low-density non-crystalline InGaZnO4 (mass density 5.24 g/cm³), O atom (bonded to 2 In and 1 Ga; 3.77 Å from the defect) at an O vacancy (charge 0; the missing O was bonded to 1 In, 1 Ga and 1 Zn; nearest metals In at 1.4 Å, Ga at 1.4 Å, Zn at 2.6 Å, Zn at 3.4 Å and Zn at 3.5 Å) by LAK on r²SCAN geometries (remark: such values missed their lab check; a learned potential made the glass) -> electric quadrupole coupling constant C_Q of the O-17 nucleus 4.96 MHz